Computed values

| Formula | Space group | Functional | Remark | Energy of mixing from Au and In in the Im-3m structure [meV/atom] |
|---|---|---|---|---|
| InAu3 | Fm-3m | WC | doubtful: the cell and its end members may not have kept one structure | -114.8 |
| In3Au | Fm-3m | hybrid DFT (HSE06) | doubtful: it includes the strain energy of another functional's geometry | 38.41 |